N12-SX predicts that CdHg3Mg4S2Se6 (space group #8) (-1% [010] uniaxial strain) has a theoretical band gap of 1.17 eV. HISS gives the Co-Pt-Al compound Co2PtAl3 (space group #65) a theoretical band gap of 0.00 eV.